Relaxed structures from a DFT study of the gas-phase protolysis W(OH)2Cl4 + H2O → W(OH)3Cl3 + HCl

They can include metastable forms and fragments. Learned potentials proposed many of the starting structures.

A free molecule (3 Cl, 3 H, 3 O and 1 W atoms, singlet), relaxed in ωB97X-D3(BJ):
10
pbc="F F F"
W -0.081 0.127 0.055
Cl 1.464 -0.856 -1.431
Cl -1.536 1.292 1.385
Cl -0.359 -2.026 1.018
O -1.494 -0.46 -0.989
H -1.952 -1.307 -0.923
O 1.222 0.243 1.367
H 1.445 -0.425 2.025
O 0.336 1.668 -0.884
H 0.954 1.745 -1.623

The reactants' complex (4 Cl, 4 H, 3 O and 1 W atoms, singlet), relaxed in ωB97X-D3(BJ):
12
pbc="F F F"
W 0.667 -0.397 0.809
Cl 2.158 0.702 2.115
Cl 1.367 0.875 -1.071
Cl -0.837 -1.586 -0.623
Cl -0.003 -1.656 2.575
O -0.674 0.802 0.913
H -1.279 1.17 0.178
O 1.88 -1.648 0.184
H 1.99 -2.041 -0.69
O -1.963 1.456 -1.185
H -2.082 0.539 -1.484
H -1.225 1.783 -1.722
